Simulation summary

BaPd2Sn2 in C2/m by MACE-MPA-0 (machine-learned potential) → bulk modulus 51 GPa
Ni₂Dy₂Te in P6̄m2, hexagonal by HSE12s → computed band gap 0.00 eV
Sn₃Se₄TeS in Cm, monoclinic, on the lattice of Pt3Se4TeS by HSE06 → computed band gap 0.00 eV
Sn₂LaKO₆ in Imm2, orthorhombic by GW (G₀W₀@PBEsol) → computed smallest direct gap 3.397 eV
ZnTaGe₂ in P4/mmm, tetragonal by PBEsol → formation energy 0.06 eV/atom
Cd2Zn3S5 in I-4m2 by WC → computed smallest direct gap 1.369 eV
Pt₂HfSe₅Te in P3m1, trigonal, -0.8% biaxial strain in the (0001) plane by r²SCAN+rVV10 → computed band gap 0.16 eV
Ni₂HfMg in Immm, orthorhombic by r²SCAN+rVV10 → volume 14.5 Å³/atom
Pd3Pt5B4 in Cm by r2SCAN → volume 13.0 Å³/atom
V₂TaTiGe₂ in P4mm, tetragonal by SevenNet-0 (machine-learned potential) → bulk modulus 159 GPa
HfMg₆O₈ in Fm3̄m, cubic by TASK → mean electron effective mass 0.92 m_e
HgMgBe₂Se₄ in I4̄, tetragonal, on the lattice of Be2CdHgSe4 by r2SCAN → lowest optical phonon at the zone centre (negative if imaginary) 55.59 cm⁻¹, mean electronic relative permittivity 6.360, long-wavelength refractive index (mean over directions) 2.522, birefringence (extraordinary less ordinary index) -0.131
Ga5PAs3Sb in R3m, +2.25% uniaxial strain along [11-20], other dimensions held by AM05 → energy relative to the unstrained cell 4.197 meV/atom, uniaxial stress, positive in tension 2.474 GPa
CrV₃Nb₂ in Cmmm, orthorhombic by r2SCAN → density of states within about 0.4 eV of the Fermi level 1.351 states/eV per atom, highest zone-centre vibration of the computed cell 278.1 cm⁻¹, energy of mixing from V5Cr and Nb5Cr in the Cmmm structure 46.14 meV/atom
Ir₂NiCo₉ in P6̄2m, hexagonal by r2SCAN → volume 11.4 Å³/atom
SrLiNaBr₄ in Cm, monoclinic by r²SCAN+D3(BJ)-ATM → mean electron effective mass 0.37 m_e
AlAgZr₂ in P4/mmm, tetragonal by PET-MAD-S 1.6 (machine-learned potential) → lowest optical phonon at the zone centre (negative if imaginary) 110.3 cm⁻¹
ordered Ga₀.₇₅Al₀.₂₅N in I4̄2m, tetragonal, -1.2% biaxial strain in the (001) plane by PBEsol → energy relative to the unstrained cell 2.775 meV/atom, mean in-plane stress, positive in tension -3.292 GPa
CaSrCl₂Br₂ in P1̄, triclinic by r2SCAN → density 3.240 g/cm³, mean distance to the nearest neighbour 2.867 Å, lattice constant a 7.305 Å, lattice constant b 7.324 Å, lattice constant c 7.906 Å, mean distance from Sr to its 7 nearest neighbours 3.044 Å
CuAu₃ in Pm3̄m, cubic, -4.5% uniaxial strain along [111], other dimensions held by TASK → computed band gap 0.00 eV; vs measured: unstrained CuAu3 (ordered L1_2, Pm-3m): band gap = 0 eV (metallic, no gap)
Al₂CuPt₃Y₂ in P3m1, trigonal by PET-OMat-S (machine-learned potential) → shear modulus (Hill average) 46.75 GPa, Young's modulus (Hill average) 123.2 GPa, elastic constant C11 193.9 GPa, elastic constant C12 107.2 GPa, elastic constant C13 66.17 GPa, elastic constant C33 159.3 GPa
Hg₄CdS₃Te₂ in Cm, monoclinic by r2SCAN → density 7.148 g/cm³, mean distance to the nearest neighbour 2.608 Å, lattice constant a 14.53 Å, lattice constant b 4.392 Å, lattice constant c 10.68 Å, β of the conventional cell 120.3 °
ordered Mg₀.₆Hg₀.₄Te in R3m, rhombohedral by LDA → volume 32.9 Å³/atom
1T-TaS2 in P-3m1 by rVV10 → density of states within about 0.2 eV of the Fermi level 0.548 states/eV per atom, mean Fermi velocity 4.901 10⁵ m/s